optB86b-vdW predicts that GeIBr (Pmmn) has a net spin moment of 0.00 Bohr magnetons per atom.
r2SCAN+rVV10 predicts that LiAsTe₂ (Cc) has a net spin moment of 0.00 Bohr magnetons per atom.